First-principles data

| Compound | Symmetry | System | Method | Result |
|---|---|---|---|---|
| ordered Mg0.125Zn0.875O | P3m1 | - | r²SCAN | net magnetization 0.00 μ_B/atom |
| AgGaTe3Zn | P-4 | - | DD-r2SCANH with spin-orbit coupling | DD-r2SCANH minimum direct gap minus fundamental gap 0.00 eV |
| Ir3Si5 | P21/c | temperature: 300, mass of: Si, mass: 72.6 | Boltzmann equation in r2SCAN, with Si's mass set to 72.6 | mean phonon Γ/ω at 300 K (r2SCAN BTE, atomic mass of one species altered) 0.59 %; wave-like tunneling fraction of the lattice thermal conductivity at 300 K from the Boltzmann transport equation in r2SCAN with the mass of one element altered 6.07 %; 4-phonon to total scattering rate ratio τ_4ph⁻¹/τ_tot⁻¹ for heat-carrying modes with one element's mass rescaled (phonon BTE, r2SCAN, 300 K) 2.2 %; phonon MFP at 50% κL accumulation at 300 K from the r2SCAN BTE with the atomic mass of one element modified 89.2 nm |
| Al4BaNi | Cmcm | - | r²SCAN | ρ_calc 4.18 g/cm3; formation energy with respect to competing phases 179 meV/atom; crystal binding energy relative to isolated atoms 3.77 eV/atom; electronic DOS g(EF) 0.36 per eV per atom |
| potassium dititanate | C2/m | - | HSE | calculated direct band gap 5.06 eV |
| Ag2MgSnTe4 | I-42m | - | r2SCAN+rVV10 | ΔEf -0.34 eV/atom |
| beta-strontium orthosilicate | - | - | HSE | phonon thermal conductivity κph at 300 K in the best heat-conducting direction, calculated with HSE06 2.04 W/(m K) |
| Gd7Ni2Te2 | Imm2 | - | HSE | calculated E_gap 0.00 eV |
| Fe2Si2Y | I4/mmm | - | r2SCAN+rVV10 | ρ_calc 5.51 g/cm3; formation energy with respect to competing phases -31 meV/atom; crystal binding energy relative to isolated atoms 5.36 eV/atom; electronic DOS g(EF) 0.27 per eV per atom |
| Ca2Rh3P | R-3m | - | phonons alone in r2SCAN, at 300 K | electronic mean free path ℓ at T = 300 K from r²SCAN, with any spin–orbit coupling correction included 5.0 nm; electron-phonon resistivity ρe-ph at T = 300 K 36.50 μΩ-cm |
| Cu2InSe3 | Cc | - | r2SCANh | calculated E_gap 0.00 eV |
| lithium tellurate | P4122 | - | r²SCAN | lattice contribution to the thermal conductivity at 300 K, maximized over direction (Boltzmann equation, r2SCAN functional) 4.17 W/(m K) |